Computed values

Ti₂MgZnGa₂ [P6̄m2] (1 + 1 superlattice) was studied in r2SCAN+D3(BJ)-ATM, where its formation energy equals -0.28 eV/atom. Within PET-MAD-S 1.6 (machine-learned potential), CaLiGa₃ [I4̄m2] is found to have a formation energy of -0.48 eV/atom. Co₄Ni₄N [Pmm2] (2 + 2 superlattice) was studied in SOGGA (remark: doubtful: it includes the strain energy of another functional's geometry), where its formation energy equals 0.01 eV/atom. Within GAM, CrHfCN [I4̄m2] (1 + 1 superlattice) (remark: doubtful: it includes the strain energy of another functional's geometry) is found to have a formation energy of -0.10 eV/atom. Ag₂Ga [Cmcm] was studied in r2SCAN+SOC (remark: doubtful: it includes the strain energy of another functional's geometry), where its formation energy equals 0.01 eV/atom. 1T-PtSe2 [P-3m1] was studied in HSE06+D3(BJ) (remark: doubtful: it includes the strain energy of another functional's geometry), where its formation energy equals -0.45 eV/atom. Zr₂CuRh [Cmmm] (1 + 1 superlattice) was studied in DFT-PBEsol, where its formation energy equals -0.45 eV/atom. Within DFT-PBEsol, BaCaCuZn₄Ge₃ [P4̄m2] (2 + 2 superlattice) is found to have a formation energy of -0.32 eV/atom. Within DFT (LDA), TiPd2Al [P63/mmc] (remark: doubtful: it includes the strain energy of another functional's geometry) is found to have a formation energy of -0.70 eV/atom. Ni₃Pd₃Cd₂ [P3̄m1] (2 + 2 superlattice) was studied in DFT-PBEsol, where its formation energy equals -0.05 eV/atom. Within DFT (LDA), Sc₂InAlN₄ [Pm] (remark: doubtful: it includes the strain energy of another functional's geometry) is found to have a formation energy of -1.63 eV/atom. Within DFT-HSE06, C15 ZrV2 [Fd-3m] is found to have a formation energy of 0.12 eV/atom. MgTaPtAu [P4mm] (3 + 3 superlattice) was studied in DFT-PBEsol, where its formation energy equals -0.52 eV/atom. WRh₂Ni [I4/mmm] was studied in RPA@r2SCAN, where its formation energy equals -0.18 eV/atom. Within DFT-PBEsol, SrMgO₄ [C2] is found to have a formation energy of -1.78 eV/atom. Within BEEF-vdW, RuSiTe₄ [Pca2₁] (2 + 2 superlattice) is found to have a formation energy of 0.02 eV/atom. Within DFT-r2SCAN, Cd₄SeTe₃ [P3m1] is found to have a formation energy of -0.60 eV/atom. Within DFT-HSE06, Nb5RuSiGe [Pmm2] (1 + 1 superlattice) is found to have a formation energy of -0.54 eV/atom. AgLaPt₂Al₂ [P3̄m1] was studied in optB88-vdW (remark: doubtful: it includes the strain energy of another functional's geometry), where its formation energy equals -0.94 eV/atom. cubic Laves phase lanthanum dialuminide was studied in DFT (LDA), where its formation energy equals -0.51 eV/atom. Experimentally, it has a formation enthalpy of -36 kcal/mol (298 K). MgCo₂In [P4/mmm] was studied in DFT-PBEsol, where its formation energy equals 0.10 eV/atom. Within DFT-PBEsol, Cr₂Ru₃Rh₃Zn₄ [Pmmm] (2 + 2 superlattice) is found to have a formation energy of -0.09 eV/atom. Within DFT-PBEsol, ThSnS₃ [P2₁/m] is found to have a formation energy of -1.38 eV/atom. Mg₂RuAg [P4/mmm] was studied in rMS-RPBEl (remark: doubtful: it includes the strain energy of another functional's geometry), where its formation energy equals -0.03 eV/atom.